Simulation summary

BaAl(BO<sub>3</sub>)F<sub>2</sub> (BABF) (space group P-62c, no. 190) by r2SCAN → principal component of the electric field gradient at the barium site -2.56 ×10²¹ V/m², Ba-site field-gradient asymmetry parameter 0.00, Ba quadrupolar coupling magnitude 14.6 MHz, frequency of the uppermost Ba NQR line 7.31 MHz, principal component of the electric field gradient at the aluminum site 1.54 ×10²¹ V/m², Al-site field-gradient asymmetry parameter 0.00
BaRh2Sn3 (space group Cmcm) by r2SCAN → ω<sub>p</sub> 3.21 eV, rms Fermi velocity ⟨v_F²⟩^(1/2) 5.12 ×10⁵ m/s, product of resistivity and mean free path 25.6 ×10⁻¹⁶ Ω m², minimum unscreened plasma frequency 2.73 eV, largest principal plasma frequency 3.59 eV, ρλ product along the best axis 21.2 ×10⁻¹⁶ Ω m²
Nb<sub>2</sub>SiTe<sub>4</sub> (space group P2/m, no. 10) by r2SCAN+rVV10 → ⟨V<sub>Bader</sub>⟩(Nb) 14.7 Å^3, ⟨V<sub>Bader</sub>⟩(Si) 15.6 Å^3, ⟨V<sub>Bader</sub>⟩(Te) 34.0 Å^3
Sc4AgZnGa2 (space group R-3m) by r2SCAN → volume per atom 18.9 Å³/atom
KBa<sub>4</sub>(BO<sub>3</sub>)<sub>3</sub> (space group Ama2, no. 40) by r2SCAN → hole effective mass along [010] 7.3 m_0, m<sub>h</sub>* (∥ c) 9.1 m_0, hole eff. mass (a direction) 10 m_0
Rb<sub>2</sub>SnBr<sub>2</sub>Cl<sub>4</sub> (space group I4/mmm, no. 139) by r2SCAN+rVV10 → volume per atom 29.7 Å³/atom
VAl (space group Pmma, no. 51) by r2SCAN → CIE L* 77, colour parameter a* 1, yellowness (b*) 0.00, CIELAB chroma 1
LaMgAl<sub>3</sub> (space group I-4m2, no. 119) by r2SCAN → CIE L* 81, colour parameter a* 3, yellowness (b*) -3, CIELAB chroma 4